Relaxed structures from a DFT study of a free-standing 0.56 nm diameter [111] nanowire of Ni (Fm-3m); 14 atoms per repeat

They can include metastable forms, forms that only their symmetry keeps from distorting, and reference structures, such as a clean host or a free molecule. Many lattices were held, and may come from another functional.

A wire (14 Ni atoms, net moment 10.6 μB), relaxed in PBEsol:
14
Lattice="5.9958 0 0 0 16.1 0 0 -8.05 13.943" pbc="T F F"
Ni 2.024 2.381 5.232
Ni 4 3.667 5.247
Ni 5.933 5.004 5.277
Ni 0 2.939 6.344
Ni 1.975 4.435 6.262
Ni 3.972 1.696 6.417
Ni 3.999 5.698 6.419
Ni 1.996 2.352 7.524
Ni 2.024 6.354 7.526
Ni 0 5.111 7.599
Ni 4.021 3.615 7.681
Ni 0.062 3.046 8.666
Ni 1.996 4.383 8.696
Ni 3.972 5.669 8.711
